DFT (r2SCAN) gives Y4ZrN5 (I4/m) a clean-limit London penetration depth (r2SCAN, with any spin-orbit correction) of 57 nm, a ξ_0 (clean limit, r2SCAN + any SOC correction) of 3915 nm, an electron–phonon coupling constant times mean square phonon energy (r2SCAN, including any spin–orbit correction) of 612 meV² and an ω_ln of 33.4 meV.
DFT (r2SCAN) predicts that NbV2C2 (R-3m) has a clean-limit London penetration depth (r2SCAN, with any spin-orbit correction) of 49 nm, a ξ_0 (clean limit, r2SCAN + any SOC correction) of 915 nm, an electron–phonon coupling constant times mean square phonon energy (r2SCAN, including any spin–orbit correction) of 816 meV², a logarithmic moment ω_log of the Eliashberg spectral function at the r2SCAN level, after any spin-orbit correction of 34.4 meV and a defect-free depairing current density j_dp of 4.6 MA/cm².
DFT (r2SCAN) predicts that Sc4SiS2 (Cmc21) has a clean-limit London penetration depth (r2SCAN, with any spin-orbit correction) of 105 nm, a ξ_0 (clean limit, r2SCAN + any SOC correction) of 1039 nm, an electron–phonon coupling constant times mean square phonon energy (r2SCAN, including any spin–orbit correction) of 226 meV², a logarithmic moment ω_log of the Eliashberg spectral function at the r2SCAN level, after any spin-orbit correction of 19.6 meV and a thermodynamic critical field H_c at 0 K of 2 mT.
DFT (r2SCAN) gives Sc2AgSi2 (P4/mbm) a clean-limit London penetration depth (r2SCAN, with any spin-orbit correction) of 63 nm, a ξ_0 (clean limit, r2SCAN + any SOC correction) of 1019 nm, an electron–phonon coupling constant times mean square phonon energy (r2SCAN, including any spin–orbit correction) of 299 meV² and a logarithmic moment ω_log of the Eliashberg spectral function at the r2SCAN level, after any spin-orbit correction of 19.8 meV.